Calculated properties

Calculations on CaBiO₂Cl(010) (space group P2₁/m, #11) (d_slab = 6.1 Å) with r2SCAN yield an electron affinity of 1.99 eV.

With r2SCAN, we obtain for Hf4GaSi (space group I422) a density of states within about 0.4 eV of the Fermi level of 0.679 states/eV per atom, a shear modulus (Hill average) of 89.93 GPa, a Young's modulus (Hill average) of 221.0 GPa, an elastic constant C11 of 232.5 GPa, an elastic constant C12 of 82.66 GPa and an elastic constant C13 of 85.90 GPa.

Calculations on bismuth on the tellurium site in silver cadmium aluminum telluride AgCd₂AlTe₄ (space group I4̄2m, #121) (1 of 16 replaced) with rVV10 (remark: doubtful) yield a net spin moment of the cell of 0.314 μB and a largest spin moment on one atom of 0.095 μB.

Calculations on Ca2SiS4 (space group Fddd) with PBEsol+D3(BJ)-ATM yield a volume of 22.8 Å³/atom.